First-principles data

| Formula | Symmetry | Case | Method | Result |
|---|---|---|---|---|
| Ti2AlC MAX phase | P63/mmc | Zn substituting for Al, 12.5% Zn | DFT-LDA | density of states within about 0.4 eV of the Fermi level 0.442 states/eV per atom |
| B2 CoFe | Pm3̄m, #221 | Bᵢ (q = 0) defect, 32-atom cell | DFT (r2SCAN) | density of states within about 0.4 eV of the Fermi level 0.407 states/eV per atom; spin polarisation near the Fermi level -32.69 %; net spin moment of the cell 73.56 μB; largest spin moment on one atom 3.016 μB |